Calculated properties

transition-state theory with Eckart tunneling on PW6B95-D3(BJ)//ωB97X-D3(BJ) run on conversion of WO2Cl2 and SiH3N(CH3)2 into WO2(N(CH3)2)Cl and SiH3Cl by ligand exchange in the vapor phase (remark: not checked against measurements) finished: log10 of the rate constant in cm³ molecule⁻¹ s⁻¹ (100 °C, high-pressure limit) = -18.0, log10 of the rate constant in cm³ molecule⁻¹ s⁻¹ (200 °C, high-pressure limit) = -17.6, log10 of the rate constant in cm³ molecule⁻¹ s⁻¹ (300 °C, high-pressure limit) = -17.3, log10 of the rate constant in cm³ molecule⁻¹ s⁻¹ (400 °C, high-pressure limit) = -17.0
LC-ωPBE-D3(BJ)/SMD//B3LYP-D4 run on oxidation of the Si–Ge bond in the SiGe cluster model SiH2(GeH3)-GeH3 by ClO⁻ in water, 3 further explicit waters, etchant at 1 mol/L, multistep oxidation (remark: this method missed its lab check) finished: Gibbs energy of the reactant complex relative to the separated reactants (25 °C) = 31.6 kJ/mol, Gibbs energy of the first transition state relative to the separated reactants (Si-O forms, 25 °C) = 55.6 kJ/mol, Gibbs energy of the intermediate relative to the separated reactants (adduct, 25 °C) = 56.0 kJ/mol, Gibbs energy of the second transition state relative to the separated reactants (Ge-O forms, Si-Ge breaks and O-Cl breaks, 25 °C) = 85.2 kJ/mol, Gibbs energy of the product complex relative to the separated reactants (25 °C) = -367.3 kJ/mol
GGA-PBEsol run on OH-terminated α-cristobalite SiO2(101) with 4.9 single Si-OH groups per nm², band of the antisymmetric C-H stretch of CH3 bonded to N (the lower in wavenumber of 2 such; 5 modes per cell) at the reacting site before the step O-Hf(C5H5)(NMe2)2* → O-HfH(C5H5)(NMe2)* + MeN=CH2 (earlier: HfCp(NMe2)3 binds at O-H and loses NMe2 as HNMe2), 1.6 nm² cell finished: mean length of the stretching bonds = 1.110 Å
LAK on r2SCAN geometries run on a-InGaZnO4 cooled at a rate of 270 × 10¹² K/s, Zn atom (neighbours O at 1.96, 2.03, 2.05 and 2.07 Å; H at 1.74 Å; nearest metal Zn at 2.74 Å; 1.74 Å from the defect) at interstitial H (charge 0; as H on metal; nearest metals Zn at 1.7 Å, In at 2.1 Å, Ga at 2.7 Å, Zn at 2.8 Å and Ga at 3.0 Å) (remark: a learned potential made the glass; the structure isn't a minimum in HSE06; the isotropic part lacks core polarization; this form is never the stable one in HSE06) finished: isotropic ⁶⁷Zn hyperfine coupling = -27.0 MHz, principal ⁶⁷Zn hyperfine value (smallest in size) = -10.0 MHz, principal ⁶⁷Zn hyperfine value (middle in size) = -32.0 MHz, principal ⁶⁷Zn hyperfine value (largest in size) = -39.1 MHz
r2SCAN with spin–orbit coupling + Boltzmann transport with a constant mean free path run on MoNiP2 (P63/mmc), r2SCAN structure (remark: the same calculation in r2SCAN missed its lab check; the mean Hall coefficient's sign depends on the scattering that is assumed) finished: ordinary weak-field Hall coefficient at 295 K (negative if electron-like) (field along a) = 3.21 ×10⁻¹⁰ m³/C, ordinary weak-field Hall coefficient at 295 K (negative if electron-like) (field along c) = -9.89 ×10⁻¹⁰ m³/C, ordinary weak-field Hall coefficient at 295 K (negative if electron-like) (averaged over directions) = -1.16 ×10⁻¹⁰ m³/C
GGA-PBEsol run on Al3V (I4/mmm), interstitial V, D022 structure (remark: the same calculation in r2SCAN missed its lab check on diffusion in compounds; a lower path may exist) finished: migration barrier (in the basal plane) = 1.07 eV, activation energy of diffusion, formation plus migration (in the basal plane, stoichiometric crystal at 300 °C) = 5.82 eV, migration barrier (along c) = 2.11 eV, activation energy of diffusion, formation plus migration (along c, stoichiometric crystal at 300 °C) = 6.86 eV
r²SCAN run on NiAl (Pm-3m, no. 221), sulfur in an interstitial position (S(i)), another low site, S next to 4 Ni and 2 Al, 1.51 Å from the nearest ideal Al site (remark: rough, from a coarse k-mesh) finished: relaxation volume = 23.3 Å³
ωB97M-V//ωB97X-D3(BJ) run on the gas-phase ligand exchange MoO2F2 + Si2H6 → MoH(O)2F + SiH3SiH2F finished: Eckart tunneling factor at the highest transition state (100 °C) = 1, Eckart tunneling factor at the highest transition state (200 °C) = 1, Eckart tunneling factor at the highest transition state (300 °C) = 1, Eckart tunneling factor at the highest transition state (400 °C) = 1
r2SCAN-D4/SMD//B3LYP-D4 run on Si–N bond cleavage in Si(CH3)(NH2)2-NHSiH3 (a cluster model of SiCN) by HF together with H3O⁺ in aqueous solution, 3 further explicit waters, etchant at 1 mol/L, its parts already together, an alternative to the lowest path found, associative path (remark: this method missed its lab check; ωB97M-V's Si-N barriers are far below those from measured etch rates) finished: Gibbs energy barrier at 25 °C (largest rise from the reactants or any minimum reached first) = 39.6 kJ/mol
DD-PBE0 on HSE06 geometries run on bixbyite In2O3 (Ia-3), Ni on In's site, charge -1, spin 1, on the In site with 6 O at a mean 2.18 Å, about S6 symmetry finished: net spin on all the In atoms = 0.01 electrons, net spin on all the Ni atoms = 1.75 electrons, net spin on all the O atoms = 0.24 electrons
BEEF-vdW on rescaled rev-vdW-DF2 geometries run on oxygen ingress at the Al/Sc-terminated (111) face of Al3Sc, the most weakly bound atom of an adsorbed layer of 10.3 O atoms/nm² (9 per cell), with the others left on the surface, from its most stable site up to 2.15 Å deep to that 2.15 to 4.3 Å deep (remark: not checked against measurements; the layer reconstructs the surface, and other reconstructions may be lower) finished: overall barrier (without zero-point energy) = 1.93 eV
RPBE//rev-vdW-DF2 run on an adlayer of NH on Si-terminated C54-TiSi2(111), 1.36 nm² cell (remark: not checked against measurements) finished: mean formation energy per adsorbate (0.7 per nm², against NH3(g) and H2(g)) = 0.02 eV
harmonic transition-state theory on rev-vdW-DF2 run on decomposition of surface-bound MoOF3 to surface-bound MoOF2 and fluorine adatom on Mo(110) (remark: this method missed its lab check on barriers) finished: log10 of the forward rate constant in s⁻¹ (200 °C) = 8.0, log10 of the forward rate constant in s⁻¹ (300 °C) = 8.8, log10 of the forward rate constant in s⁻¹ (400 °C) = 9.4, log10 of the backward rate constant in s⁻¹ (300 °C, per site at unit coverages) = 6.7
optB88-vdW//r2SCAN+rVV10 run on Cu2O(100) slab with 5.6 bridge-bonded OH per nm² (native Cu oxide model), reaction AcOH → OAc* + H* (by O-H scission; AcOH = acetic acid), 1.43 nm² cell (remark: r2SCAN+rVV10 missed its lab check on barriers) finished: activation barrier (from the adsorbed state) = 0.51 eV, transition-state energy (relative to the separated reactants) = -0.39 eV
r2SCAN+rVV10 run on Hf0.5Zr0.5O2 (polar orthorhombic Pca2₁) doped with Y on 6.25% of the cation sublattice and charge-balanced by vacancies on 1.56% of O sites, clamped to the polar phase's (111) plane at -1% biaxial strain, in its own lowest orientation, one quasi-random Hf15Zr15Y2O63 cell finished: effective coordination number of O = 3.4, mean bond length of O = 2.134 Å
r²SCAN run on non-crystalline In–Ga–Zn oxide with [In]:[Ga]:[Zn] = 1:1:4, Zn atom (bonded to 4 O; 3.88 Å from the defect) at an O vacancy holding one H (charge +1; as H on metal; the missing O was bonded to 1 In and 3 Zn; nearest metals Zn at 1.9 Å, Zn at 1.9 Å, Zn at 1.9 Å, In at 2.4 Å and Zn at 3.4 Å) (remark: not checked against measurements; a learned potential made the glass; without the cell's charged background, about 0.2 eV higher per unit of positive charge; with the core hole its sign may differ) finished: initial-state Zn 1s binding-energy shift (relative to its element's mean in the defect-free film) = 0.18 eV, initial-state Zn 1s binding-energy shift (relative to the same atom without the defect) = 0.15 eV